DFT results

When the reaction Ni(tmeda)Cl2* + SiH3* → Ni(tmeda)Cl* + SiH3Cl* on Ni-terminated δ-Ni2Si(100) (axes b < a < c) (tmeda: tetramethylethylenediamine) is calculated with rev-vdW-DF2, the Ni-Cl separation at the saddle point for the dissociating bond is 2.38 Å, the d$_{TS}$(Cl-Si), forming bond is 2.78 Å, the imaginary frequency of the transition state (magnitude, rigid slab) is 63 cm-1, the q$_{Bader}$(ads) at the TS is -0.10 e and the zero-point energy correction to the forward activation energy is -0.08 eV.

When the NiCl(a) → Ni(a) + Cl(a) dissociation step on the Si-terminated NiSi$_{2}$(111) facet is calculated with rev-vdW-DF2, the Ni-Cl separation at the saddle point for the dissociating bond is 3.15 Å, the imaginary frequency of the transition state (magnitude, rigid slab) is 70 cm-1, the q$_{Bader}$(ads) at the TS is -0.80 e and the zero-point energy correction to the forward activation energy is -0.01 eV.

We ran rev-vdW-DF2 on the surface reaction NiCl$_{2}$(ads) + SiI$_{3}$(ads) → NiCl(ads) + SiClI$_{3}$(ads) on Ni/Si-terminated NiSi(111) (remark: further bonds break past the saddle) and found that its Ni-Cl separation at the saddle point for the dissociating bond is 2.43 Å, its d$_{TS}$(Cl-Si), forming bond is 2.40 Å, its imaginary frequency of the transition state (magnitude, rigid slab) is 70 cm-1, its q$_{Bader}$(ads) at the TS is -1.31 e and its zero-point energy correction to the forward activation energy is -0.01 eV.

We ran rev-vdW-DF2 on the reaction Ni(tmeda)Cl2* + AlH3* → Ni(tmeda)Cl* + AlH3Cl* on Al/Ni-terminated NiAl(110) (tmeda: tetramethylethylenediamine) (remark: the saddle has no imaginary mode on a rigid slab; further bonds break past the saddle) and found that its Ni-Cl separation at the saddle point for the dissociating bond is 2.35 Å, its d$_{TS}$(Cl-Al), forming bond is 3.35 Å, its q$_{Bader}$(ads) at the TS is -0.49 e and its zero-point energy correction to the forward activation energy is -0.03 eV.